Calculated properties

orthorhombic SnSi₂O₆ (C222), ε_biax = +3% in the (100) plane, all other strains zero by MACE-MPA-0 (machine-learned potential) => elastic strain energy 17.46 meV/atom, mean in-plane stress σ_∥ (positive = tensile) 5.431 GPa
theta-Al2O3 (C2/m), +2% biaxial strain in the (001) plane, other dimensions held by PET-MAD-S 1.6 (machine-learned potential) => elastic strain energy 10.38 meV/atom, mean in-plane stress σ_∥ (positive = tensile) 8.571 GPa
tetragonal BaSrHf₂O₆ (P4/mmm), uniaxial ε_[010] = +2%, ε_⊥ = 0 by SevenNet-0 (machine-learned potential) => elastic strain energy 5.122 meV/atom, uniaxial tensile stress (negative in compression) 5.561 GPa
trigonal Cd₃S₂Se (P3m1), -1.5% equibiaxial strain in (0001) by PET-OMAD-S (machine-learned potential) => elastic strain energy 3.178 meV/atom, mean in-plane stress σ_∥ (positive = tensile) -1.335 GPa
trigonal InAlP₂ (P3m1), -1% equibiaxial strain in (11-20) by PET-MAD-S 1.6 (machine-learned potential) => elastic strain energy 1.952 meV/atom, mean in-plane stress σ_∥ (positive = tensile) -1.394 GPa
trigonal GaAlAsSb (P3m1), +1.2% [1-100] uniaxial strain by PET-MAD-S 1.6 (machine-learned potential) => elastic strain energy 1.032 meV/atom, uniaxial tensile stress (negative in compression) 1.028 GPa
orthorhombic CdMnGeO₄ (Imma), +2.4% equibiaxial strain in (001) by MACE-MPA-0 (machine-learned potential) => elastic strain energy 6.318 meV/atom, mean in-plane stress σ_∥ (positive = tensile) 3.294 GPa
TiTaAl6 (C2/m), +1% biaxial strain in the (001) plane by PET-OMat-S (machine-learned potential) => elastic strain energy 2.134 meV/atom, mean in-plane stress σ_∥ (positive = tensile) 2.168 GPa
rhombohedral Ce₂SrPbO₆ (R3), -2% equibiaxial strain in (11-20) by MACE-MPA-0 (machine-learned potential) => elastic strain energy 5.428 meV/atom, mean in-plane stress σ_∥ (positive = tensile) -2.668 GPa
monoclinic SiGe (Pm), -0.8% [010] uniaxial strain by GGA-PBE => elastic strain energy 0.716 meV/atom, uniaxial tensile stress (negative in compression) -1.241 GPa
Mo2S3Se (P-3m1), +3% biaxial strain in the (0001) plane by MACE-MPA-0+D3(BJ) (machine-learned potential) => elastic strain energy 30.37 meV/atom, mean in-plane stress σ_∥ (positive = tensile) 8.153 GPa
trigonal Pt₃TeSe₅ (P3m1), +1.6% equibiaxial strain in (0001) by rev-vdW-DF2 => elastic strain energy 5.486 meV/atom, mean in-plane stress σ_∥ (positive = tensile) 2.554 GPa
alpha-Ta, +1% equibiaxial strain in (001) by CHGNet 0.3.0 (machine-learned potential) => elastic strain energy 1.312 meV/atom, mean in-plane stress σ_∥ (positive = tensile) 1.181 GPa
Sc2Ge2Se5, sheet, +2% biaxial strain in its plane by LDA => elastic strain energy 5.823 meV/atom, average in-plane stress σ_2D (+ tensile, − compressive) 3.401 N/m
hexagonal GeSb4Te7 (P-3m1), +1% biaxial strain in the (0001) plane, other dimensions held by rev-vdW-DF2 => elastic strain energy 1.867 meV/atom, mean in-plane stress σ_∥ (positive = tensile) 0.937 GPa
monoclinic AuCu₅Sn₄Bi₂ (Cm), -1.5% equibiaxial strain in (001) by PET-OMAD-S (machine-learned potential) => elastic strain energy 3.720 meV/atom, mean in-plane stress σ_∥ (positive = tensile) -1.999 GPa
BaSrZr2O6 (Amm2), +3.38% shear strain between [100] and [010] by rigid-ion Morse (force field) (remark: doubtful) => elastic strain energy 3.935 meV/atom, shear stress τ 2.561 GPa
trigonal GaBiO₄ (P3₁21), +1.5% equibiaxial strain in (0001) by SevenNet-l3i5+D3(BJ) (machine-learned potential) => elastic strain energy 0.604 meV/atom, mean in-plane stress σ_∥ (positive = tensile) 0.413 GPa
bromellite (BeO), +0.5% equibiaxial strain in (0001) by LDA => elastic strain energy 0.577 meV/atom, mean in-plane stress σ_∥ (positive = tensile) 2.756 GPa
TaSe₂, atomically thin sheet, uniaxial strain of +3% parallel to the shortest primitive vector, no Poisson relaxation by PET-MAD-S 1.6 (machine-learned potential) => elastic strain energy 7.001 meV/atom, uniaxial stress as force per unit width (positive for tension) 2.159 N/m
HfZrSn₂Se₈, atomically thin sheet, uniaxial Δa/a_0 = +1.2%, with a the shortest lattice vector by GGA-PBEsol => elastic strain energy 1.169 meV/atom, uniaxial stress as force per unit width (positive for tension) 0.755 N/m
beta-GaS (P6₃/mmc), uniaxial ε_[1-100] = +1.5%, ε_⊥ = 0 by PET-OMAD-S+D3(BJ) (machine-learned potential) => elastic strain energy 1.732 meV/atom, uniaxial tensile stress (negative in compression) 1.760 GPa
rhombohedral HgZnTe₂ (R3m), -1% equibiaxial strain in (11-20) by Stillinger-Weber (force field) => elastic strain energy 1.468 meV/atom, mean in-plane stress σ_∥ (positive = tensile) -0.766 GPa
RbAuO2 (Cmcm), +1.6% biaxial strain in the (001) plane by GGA-PBEsol => elastic strain energy 1.729 meV/atom, mean in-plane stress σ_∥ (positive = tensile) 0.859 GPa